r2SCAN+rVV10 run on polar orthorhombic (Pca21) Hf0.5Zr0.5O2 with Ge on 3.12% of the cation sites and Ce on 3.12% of the cation sites, stress-free, one quasi-random Hf15Zr15GeCeO64 cell, lowest unconstrained path found for polarization reversal in 32 formula units (remark: not checked against measurements) finished: polarization switching barrier = 29.3 meV per formula unit
DFT-r2SCAN run on amorphous InGaZnO_x (In/Ga/Zn molar ratio 3/2/1), O atom (bonded to 2 In and 1 Ga; 3.55 Å from the defect) at an O vacancy (charge +2; the missing O was bonded to 2 In, 1 Ga and 1 Zn; nearest metals In at 2.4 Å, In at 2.5 Å, Ga at 2.6 Å, Zn at 2.9 Å and Zn at 3.0 Å) (remark: such values missed their lab check; a learned potential made the glass) finished: ¹⁷O C_Q = 3.93 MHz, quadrupole asymmetry parameter η = 0.69